{"compound": "electron-impact fragmentation of FeBr2(CO)2 gas into the anion FeBr2(CO)⁻ and the cation CO⁺", "method": "CCSD(T)//ωB97X-D3(BJ)", "remark": "not checked against measurements; spin-contaminated", "thermodynamic energy threshold E_thr at 0 K [eV]": 12.01}
{"compound": "gas-phase dissociative ionization e⁻ + VH(vinyl)3 → VH(vinyl)2 + C2H3⁺ + 2 e⁻", "method": "B2GP-PLYP-D3(BJ)//ωB97X-D3(BJ)", "remark": "not checked against measurements", "thermodynamic energy threshold E_thr at 0 K [eV]": 10.94}
{"compound": "gas-phase ion-pair production with cation rearrangement (e⁻ + AsH2(NiPr2) → AsH2⁻ + NiPr2⁺ + e⁻)", "method": "PBE0-D3(BJ)//ωB97X-D3(BJ)", "remark": "not checked against measurements", "thermodynamic energy threshold E_thr at 0 K [eV]": 5.56}
{"compound": "gas-phase dissociative ionization e⁻ + TaCl4(SMe) → TaCl4 + SMe⁺ (rearranged) + 2 e⁻", "method": "CCSD(T)//ωB97X-D3(BJ)", "remark": "not checked against measurements", "thermodynamic energy threshold E_thr at 0 K [eV]": 10.67}
{"compound": "the gas-phase dissociative electron attachment e⁻ + ZnEt2(NH3) → ZnEt(NH3)⁻ (as loosely held pieces) + C2H5", "method": "CCSD(T)//ωB97X-D3(BJ)", "remark": "not checked against measurements", "thermodynamic energy threshold E_thr at 0 K [eV]": 2.23}
{"compound": "gas-phase dissociative ionization e⁻ + Mo(NCMe)2 → Mo(NCMe)⁺ (rearranged) + MeCN + 2 e⁻", "system": "NCMe: acetonitrile", "method": "ωB97M-V//ωB97X-D3(BJ)", "remark": "not checked against measurements", "thermodynamic energy threshold E_thr at 0 K [eV]": 7.11}
{"compound": "gas-phase dissociative electron attachment e⁻ + BCl2(hfac) → BCl(hfac)⁻ + Cl", "system": "hfac: hexafluoroacetylacetonato", "method": "B2GP-PLYP-D3(BJ)//ωB97X-D3(BJ)", "remark": "not checked against measurements", "thermodynamic energy threshold E_thr at 0 K [eV]": 0.44}
{"compound": "gas-phase dissociative ionization e⁻ + ScEt2(OH) → ScEt(OH)⁺ + C2H5 + 2 e⁻", "method": "ωB97M-V//ωB97X-D3(BJ)", "remark": "not checked against measurements", "thermodynamic energy threshold E_thr at 0 K [eV]": 8.40}
{"compound": "gas-phase dissociative ionization e⁻ + HNsBu2 → NsBu2⁺ (rearranged) + H + 2 e⁻", "system": "parent molecule: di-sec-butylamine", "method": "CCSD(T)//ωB97X-D3(BJ)", "thermodynamic energy threshold E_thr at 0 K [eV]": 8.51}
{"compound": "gas-phase dissociative electron attachment e⁻ + Mg(NH2)(NHtBu) → Mg(NHtBu)⁻ + NH2", "method": "r2SCAN-D4//ωB97X-D3(BJ)", "remark": "not checked against measurements", "thermodynamic energy threshold E_thr at 0 K [eV]": 2.38}
{"compound": "the gas-phase dissociative ionization e⁻ + Cu(thd)2 → Cu(thd)⁺ + thd + 2 e⁻", "system": "thd: 2,2,6,6-tetramethyl-3,5-heptanedionato", "method": "B2GP-PLYP-D3(BJ)//ωB97X-D3(BJ)", "remark": "not checked against measurements", "thermodynamic energy threshold E_thr at 0 K [eV]": 11.02}
{"compound": "gas-phase dissociative electron attachment e⁻ + SeH(NEt2) → Se(NEt2) + H⁻", "method": "PBE0-D3(BJ)//ωB97X-D3(BJ)", "remark": "not checked against measurements", "thermodynamic energy threshold E_thr at 0 K [eV]": 2.01}
{"compound": "gas-phase ion-pair production with cation rearrangement (e⁻ + SeCl(NiPr2) → SeCl⁻ + NiPr2⁺ + e⁻)", "method": "CCSD(T)//ωB97X-D3(BJ)", "remark": "not checked against measurements", "thermodynamic energy threshold E_thr at 0 K [eV]": 4.63}
{"compound": "gas-phase dissociative electron attachment e⁻ + SnCpMe3 → SnCpMe2⁻ + CH3", "method": "PBE0-D3(BJ)//ωB97X-D3(BJ)", "remark": "not checked against measurements", "thermodynamic energy threshold E_thr at 0 K [eV]": 0.81}
{"compound": "dissociative electron ionisation of an isolated MoCl4(OH) molecule into MoCl4⁺, neutral OH and 2 outgoing electrons", "method": "CCSD(T)//ωB97X-D3(BJ)", "remark": "not checked against measurements; some of this molecule's thresholds have a large triples correction", "thermodynamic energy threshold E_thr at 0 K [eV]": 11.36}
{"compound": "gas-phase dissociative ionization e⁻ + AsMe2(OiPr) → AsMe2⁺ + OiPr + 2 e⁻", "method": "B2GP-PLYP-D3(BJ)//ωB97X-D3(BJ)", "remark": "not checked against measurements", "thermodynamic energy threshold E_thr at 0 K [eV]": 11.00}